- trigonal C4GeSi3Sn2 in P3m1: r2SCAN formation energy from the elements 0.44 eV per atom
- Hg2CdSTe2 in Cm: PBEsol formation energy from the elements -0.24 eV per atom
- monoclinic MgSSe2Zn2 in Cm: r²SCAN+D3(BJ)-ATM formation energy from the elements -1.09 eV per atom
- rhombohedral CaP4Sr7 in R3m: r2SCAN formation energy from the elements -1.02 eV per atom
- Al2SbAs in P-4m2, 1 + 1 superlattice: RPA@r²SCAN formation energy from the elements -0.47 eV per atom
- orthorhombic GeO8Si3 in Pmmm: PBEsol formation energy from the elements -2.50 eV per atom
- monoclinic Hf2S2Te4Zr in C2/m: PET-MAD-S 1.6 (machine-learned potential) (remark: doubtful: it includes the strain energy of another functional's geometry) formation energy from the elements -1.29 eV per atom
- La3Zn2 in Immm: LAK (remark: doubtful: it includes the strain energy of another functional's geometry) formation energy from the elements -0.21 eV per atom
- orthorhombic InMgS4Sc in Imma: LDA (remark: doubtful: it includes the strain energy of another functional's geometry) formation energy from the elements -1.42 eV per atom
- tetragonal AuHfZr2 in P4/mmm: MS-B86bl formation energy from the elements -0.37 eV per atom
- cubic MgPdZnZr in F-43m: rev-vdW-DF2 formation energy from the elements -0.50 eV per atom
- rhombohedral InSY2 in R-3m: PET-OMat-S (machine-learned potential) formation energy from the elements -1.25 eV per atom